Simulation summary

## Ti2IrPtNi2Al2 (P-4m2)
DFT (r2SCAN) results
volume per atom: 13.7 Å^3/atom

## Co₃Ni₂ (R-3m, rhombohedral)
SCAN+rVV10 results
mean density of states in a window of roughly ±0.2 eV centred on EF: 0.857 states/eV per atom
spin polarisation in the vicinity of the Fermi level: -68.79 %
maximum atom-resolved spin moment: 1.909 μ_B